DFT results

According to r2SCAN+rVV10, CaZn2(BO3)2 in P-3 has a m_e* (∥ ab) of 0.57 mₑ and an electron effective mass m_e* along the c direction of 0.71 mₑ.
According to r2SCAN+rVV10 shifted to the HSE06 gap, Na2CaOsCl8 in P2/m has a n(0) of 1.86, an electronic part of the relative permittivity (ε_el) of 3.46, a refractive index at 589 nm of 1.94, an optical birefringence (λ → ∞) of 0.086, an optical birefringence at 589 nm of 0.153 and an absorption threshold for vertical transitions at α = 1 μm⁻¹ of 1.97 eV.
According to r2SCAN+rVV10, C13H10N2O8 in P-1 has a number of electrons in occupied 2p states per N atom of 3.6 and an occupied N 2p band center relative to the valence band maximum of -5.97 eV.
According to r²SCAN, Ca2NiAg in Amm2 has an interband ε_2 at 0.5 eV of 29, an interband ε_2 at 0.75 eV of 38, an interband ε_2 at 1 eV of 26, an interband ε_2 at 1.25 eV of 22, an interband ε_2 at 1.5 eV of 20 and an interband ε_2 at 2 eV of 15.
At the HSE level, GaVF₆ in R3̄ shows a largest absolute integrated magnetization in any V atomic sphere of 1.56 μB.
At the r²SCAN level, CaZn in Pnma shows a mean Bader atomic volume of calcium of 17.0 Å^3 and a mean Bader atomic volume of zinc of 35.6 Å^3.
At the r²SCAN level, Ti₆AuAs₂ in P6̄2m shows a mean Bader charge on titanium atoms of 1.07 e, a mean Bader charge on gold atoms of -2.50 e and a mean Bader charge on arsenic atoms of -1.96 e.
At the r²SCAN level, AcUPO₂ in Cmcm shows a highest spin moment in any atom-centred sphere of 1.35 μB and an energy by which the best altermagnetic configuration is favored over the best non-altermagnetic one of -0.2 meV per magnetic atom.